[r2SCAN+rVV10//rev-vdW-DF2] reaction Ir(C2H4)2(acac)* + H* → Ir(C2H4)2* + Hacac* on Ir(211), Hacac: acetylacetone (enol), acac: acetylacetonate (remark: the same calculation in rev-vdW-DF2 missed its lab check; DFT didn't follow the whole path): activation barrier from the separately adsorbed reactants = 0.89 eV